- monoclinic (P21/c) Hf0.5Zr0.5O2 with Ba on 3.12% of the cation sites and compensating vacancies on 1.56% of the O sites, clamped to the polar phase's (001) plane at +3% biaxial strain, in its own lowest orientation, one quasi-random Zr16Hf15BaO63 cell: r2SCAN+rVV10 (remark: not checked against measurements) total energy relative to the ferroelectric orthorhombic (Pca2_1) film -81.0 meV per formula unit
- Al5Mo in R-3c, rearranged configuration of C initially on the Mo site: r2SCAN + defect scattering theory (remark: not checked against measurements; a host atom left its site as it relaxed; another form has nearly the same energy) orientationally averaged specific residual resistivity (dilute limit) 78.7 μΩ cm per at.%, dρ_0,a/dc (c → 0) 82.2 μΩ cm per at.%, dilute-limit defect resistivity per at.% for current along c 71.8 μΩ cm per at.%